Simulation summary

[LC-ωPBE-D3(BJ)/SMD//B3LYP-D4] aqueous oxidation of the Si-Si bond of Si(SiH3)(PH2)(OH)-SiH3 (a cluster model of silicon with phosphorus) by H2O2, 3 further explicit waters, etchant at 1 mol/L, multistep oxidation (remark: this method missed its lab check): reactant-complex free energy at 25 °C, referenced to the free reactants = 27.5 kJ/mol, Gibbs energy change at 25 °C on going from the separated reactants to transition state 1 (Si-O formation accompanied by 2 H transfers) = 114.0 kJ/mol, free energy of the adduct intermediate relative to the isolated reactants at 25 °C = 89.1 kJ/mol, ΔG‡ of TS2 measured from the separated reactants at 25 °C (Si–O formation with Si–Si and O–O scission and 2 H transfers) = 107.6 kJ/mol, relative free energy of the product complex (PC) at 25 °C, with the sum of the isolated reactants set to zero = -499.9 kJ/mol
[r²SCAN] a-InGaZnO4 model prepared by cooling at 270 K/ps, Zn atom (bonded to 4 O; 2.97 Å from the defect) at an O vacancy holding one H (charge -1; as H on metal; the missing O was bonded to 1 In and 2 Ga; nearest metals Ga at 1.7 Å, Ga at 1.8 Å, In at 2.5 Å, Ga at 3.4 Å and Zn at 3.4 Å) (remark: such values missed their lab check; a learned potential made the glass; metals trap two of the electrons, and in HSE06 such forms are almost never as stable as charge +1; includes a lasting rearrangement of the glass): nuclear quadrupole coupling constant C_Q of ⁶⁷Zn = 24.9 MHz, electric field gradient asymmetry parameter = 0.72
[HSE06 ΔSCF on r2SCAN geometries] a-In–Ga–Zn–O with cation ratio In:Ga:Zn = 4:1:1, Zn atom (neighbours O at 1.92, 1.95, 2.15 and 2.24 Å; H at 1.91 Å; nearest metal In at 2.76 Å; 1.9 Å from the defect) at an O vacancy holding one H (charge +1; as H on metal; the missing O was bonded to 3 In and 1 Zn; nearest metals Zn at 1.9 Å, In at 2.1 Å, In at 2.2 Å, In at 2.4 Å and In at 3.6 Å) (remark: not checked against measurements; a learned potential made the glass; without the cell's charged background, about 0.2 eV higher per unit of positive charge): Zn 2p core-level shift (CLS) from the mean Zn binding energy in the pristine film = 0.67 eV
[PBEsol on HSE06 geometries] HfO2/SiO2 on Si0.75Ge0.25(001) strained to Si, Si dangling bond (backed by two Ge and one O) (charge -1; at the Si0.75Ge0.25/SiO2 interface at the channel's lower face; nearest its centre are Si at 0.0 Å, O at 1.7 Å and Ge at 2.5 Å) in a stack (remark: atoms' shifts narrowly missed their lab check; one small model of the interface; the alloy is an ordered stand-in): initial-state O 1s binding energy shift due to the defect, for a single atom 4.0 Å from the defect centre = -0.17 eV, initial-state O 1s binding energy shift due to the defect, for a single atom 4.1 Å from the defect centre = -0.16 eV, initial-state Si 2p binding energy shift due to the defect, for a single atom 4.1 Å from the defect centre = -0.29 eV, initial-state Si 2p binding energy shift due to the defect, for a single atom 4.2 Å from the defect centre = -0.32 eV, initial-state Ge 2p binding energy shift due to the defect, for a single atom 4.2 Å from the defect centre = -0.28 eV, change in O 1s binding energy on introducing the defect (initial-state model, single atom, lower in value of 2 kinds of site 4.2 Å from the defect centre) = -0.23 eV